Simulation summary

compound & symmetry & case & theory & remark & result \\
\hline
Al replacing Ni at the coincidence-site interface joining the (110) face of NiAl to the N-terminated (000$\bar{1}$) face of wurtzite AlN & - & antisite at the most open Ni position, 0.93 nm² per antisite, 8:11 matched surface cells, 12.4° in-plane twist, 3.7% and -2.7% strain on AlN & r2SCAN meta-GGA & not checked against measurements; an idealized interface, with no sites tried inside the AlN & energy change on moving the solute from a substitutional site in bulk NiAl to the segregation site -1.68 eV \\
a shorted capacitor of polar (Pca21) Hf0.5Zr0.5O2 (001) on Ti-ended TiN(111) and under W(110) & - & 8 cation planes thick, ordered alloy, rock-salt TiN and bcc W strained to fit the film, abrupt single-domain model, polarization counted from cubic fluorite, polarized away from the top interface & LDA on r2SCAN+rVV10 geometries & not checked against measurements; the film became distorted at an interface & out-of-plane electric field in the film (negative when opposite to the polarization) -4.8 MV/cm \\
beta-Ga2O3 & C2/m & Cl on O's site next to Zn on Ga's site, in its lowest form at each charge & DD-r2SCAN & the supercell may bias an open shell's anisotropy; not checked against measurements & ∂E^f/∂ε$_{biax}$, (001) plane, tensile ε > 0, q = +1, E$_F$ = VBM -221 meV/%; slope of defect formation energy vs. tensile strain, uniaxial stress along [100], charge +1, Fermi level at the valence band edge -59 meV/% \\
gaseous NiHF & - & name: fluorohydridonickel & binary-encounter-Bethe (BEB) theory on Hartree-Fock orbitals with an ωB97M-V threshold & not checked against measurements; its ionization threshold is unsure & total ionisation cross section σ$_{ion}$ for 15 eV electrons 0.351 Å² \\